Simulation summary

| Crystal | Symmetry | Case | Method | Average electron effective mass [m_0] |
|---|---|---|---|---|
| rutile-type CaBr2 | P42/mnm | under uniaxial strain of +2% in the [110] direction, other dimensions fixed | GGA-PBEsol | 0.64 |